Calculated properties

compound; symmetry; system; method; remark; surface formation energy [J/m²]
(010)-oriented BiInO4 surface; Cmmm, No. 65; d_slab = 10.6 Å; WC; doubtful: it includes the strain energy of another functional's geometry; 0.54
Cu2O; Cmcm; (100) surface, 7.4 Å film; r2SCAN+D4; -; 0.70
(010)-oriented InTi4 surface; Immm, No. 71; d_slab = 7.8 Å; BLYP; doubtful: it includes the strain energy of another functional's geometry; 1.30
(001)-oriented Cu4Pd4Pt surface; I4/mmm, No. 139; d_slab = 7.4 Å; HSEsol; doubtful: it includes the strain energy of another functional's geometry; 1.74
(11-20)-oriented Al3In2P4Sb surface; R3m, No. 160; d_slab = 8.2 Å; DFT-PBEsol; -; 0.68
(100)-oriented Co3MoNi4 surface; I4/mmm, No. 139; d_slab = 8.7 Å; HISS; doubtful: it includes the strain energy of another functional's geometry; 1.41
(11-20)-oriented Au2CaSrZn2 surface; P-3m1, No. 164; d_slab = 6.8 Å; DFT-HSE06; doubtful: it includes the strain energy of another functional's geometry; 0.83
(010)-oriented CHfN4Zr4 surface; Imm2, No. 44; d_slab = 9.1 Å; DFT-HSE06; doubtful: it includes the strain energy of another functional's geometry; 1.56
RuCoCu; P-3m1; (10-10) surface, 4.5 Å film; DFT-r2SCAN; doubtful: it includes the strain energy of another functional's geometry; 2.38
(001)-oriented Pd3Ta surface; Pmmn, No. 59; d_slab = 9.7 Å; PET-OMat-S (machine-learned potential); -; 1.64
(010)-oriented BaIn5Rh2 surface; Immm, No. 71; d_slab = 15.6 Å; DFT-HSE06; doubtful: it includes the strain energy of another functional's geometry; 0.86
(110)-oriented AgF6NiRb2 surface; Fm-3m, No. 225; d_slab = 5.9 Å; DFT-PBEsol; -; 0.41